{"formula": "(100) HfF₄ surface", "case": "ligand transfer F* + Ga(NMe2)3 → NMe2* + GaF(NMe2)2, which hands NMe2 to a top Hf atom (originally bonded to 6 F), cell area 1.52 nm²", "xc": "r2SCAN+rVV10", "nitrogen-hafnium distance in the transition-state geometry, for the bond that forms [Å]": 2.06, "gallium-fluorine distance in the transition-state geometry, for the bond that forms [Å]": 1.90, "Ga-N separation at the saddle point (bond broken in the reaction) [Å]": 2.70, "F-Hf separation at the saddle point (bond broken in the reaction) [Å]": 2.14, "lower bound for the TS imaginary mode (magnitude) [cm-1]": 78}